Calculated properties

SrAl₄ [I4/mmm, #139] by r²SCAN => density of states N(E) averaged over approximately EF ± 0.2 eV 0.234 states/eV per atom
MnP-type NiSi [Pnma], +4.5% shear strain between [010] and [100] by AM05 => density of states N(E) averaged over approximately EF ± 0.2 eV 0.258 states/eV per atom, strain-induced change in total energy 10.74 meV atom⁻¹, shear stress 6.519 GPa
V₆PN₂ [P3̄1m, #162], [112̄0], [11̄00] shear strain component = +6.75% by revTPSS => density of states N(E) averaged over approximately EF ± 0.2 eV 0.707 states/eV per atom
VMoGe₂Si₂ [F222, #22] by r²SCAN => density of states N(E) averaged over approximately EF ± 0.2 eV 0.523 states/eV per atom
gold (Au), at 8 gigapascals by GGA-PBEsol => density of states N(E) averaged over approximately EF ± 0.2 eV 0.275 states/eV per atom, mean Fermi velocity ⟨vF⟩ 13.59 10⁵ m/s, Tm 1516 K; vs observed: Au (Fm-3m) at ambient pressure: melting point 1336 K (99.9% Au)
TiTaNbRu₃ [Amm2, #38] by DFT-LDA => density of states N(E) averaged over approximately EF ± 0.2 eV 0.793 states/eV per atom
Co₂NiSn [F4̄3m, #216] by r²SCAN => density of states N(E) averaged over approximately EF ± 0.2 eV 1.325 states/eV per atom, mean Fermi velocity ⟨vF⟩ 2.121 10⁵ m/s, electron spin polarization in an energy window around EF -74.51 %, highest spin magnetic moment among all atomic sites 1.837 μB
Sn₂CGe [P3m1, #156] by r²SCAN => density of states N(E) averaged over approximately EF ± 0.2 eV 0.181 states/eV per atom, mean Fermi velocity ⟨vF⟩ 3.942 10⁵ m/s
Ge₂Hf₃C₃Sn₂ [R3m, #160] by optB88-vdW => density of states N(E) averaged over approximately EF ± 0.2 eV 0.291 states/eV per atom
Ta₂Cr₂TiC₅ [I4/mmm, #139], constrained to the Ta₂W₂TiC₅ lattice by r²SCAN => density of states N(E) averaged over approximately EF ± 0.2 eV 0.365 states/eV per atom, electron spin polarization in an energy window around EF 57.49 %, highest spin magnetic moment among all atomic sites 2.533 μB
MoAlGe [P3₂12, #153], -1.2% equibiaxial strain in (0001) by DFT-LDA => density of states N(E) averaged over approximately EF ± 0.2 eV 0.575 states/eV per atom
VMnNiSn [F-43m], at 16 GPa by LDA (VWN) => density of states N(E) averaged over approximately EF ± 0.2 eV 1.555 states/eV per atom, mean Fermi velocity ⟨vF⟩ 1.793 10⁵ m/s, highest spin magnetic moment among all atomic sites 0.000 μB
Ba2Si3Ge [Imm2], -1.5% uniaxial strain along [010] by r²SCAN => density of states N(E) averaged over approximately EF ± 0.2 eV 0.304 states/eV per atom
WReS₂Se₂ [P3m1, #156] by PBE+D3(BJ) => density of states N(E) averaged over approximately EF ± 0.2 eV 0.487 states/eV per atom
Ti₄NbN₅ [C2/m, #12] by r²SCAN => density of states N(E) averaged over approximately EF ± 0.2 eV 0.420 states/eV per atom
CaScGa8 [C2/m], +1.5% shear strain between [001] and [010] by GGA-PBE (remark: doubtful) => density of states N(E) averaged over approximately EF ± 0.2 eV 0.411 states/eV per atom